formula & space group & case & method & remark & result \\
\hline
Co at the Σ7 (321)[-111] symmetric tilt grain boundary in bcc W & - & 1 solute atom per 0.94 nm² & RPBE & only its sign in r2SCAN was checked against measurements & change in Griffith work of interfacial separation per solute atom (Rice-Wang, negative if embrittling), solute at the energetically preferred site on either fracture surface -0.14 eV \\
nickel monoaluminide & Pm-3m & C atoms dispersed at random in the lattice interstices, concentration of 6.1 per 100 lattice sites, starting from the MLIP-selected site & DFT-PBEsol & the interstitials may not be on their most stable site; many interstitials left their starting site & crystallographic density D_x 5.87 g cm⁻³; relative volume difference from the pristine crystal with the same number of sites (uncertain by 0.5 percentage points or more) 5.4 % \\
gaseous LaF3 & - & name: lanthanum trifluoride & CCSD(T)//ωB97X-D3(BJ) & - & ionization energy without geometry relaxation 12.98 eV; adiabatic IE 11.95 eV \\
the gas-phase dissociative ionization e⁻ + Si(GeH3)Cl3 → SiCl3⁺ + GeH3 + 2 e⁻ & - & - & ωB97M-V//ωB97X-D3(BJ) & not checked against measurements & thermochemical threshold E_th(0 K) 10.92 eV \\